DFT results

r2SCAN+rVV10 run on antipolar Pbca phase of HfO2, on a (111) polar-phase template at +1% epitaxial strain, each phase in its own minimum-energy orientation finished: effective coordination of Hf atoms = 6.9, average length of bonds to Hf = 2.143 Å, effective coordination of O atoms = 3.5, average length of bonds to O = 2.141 Å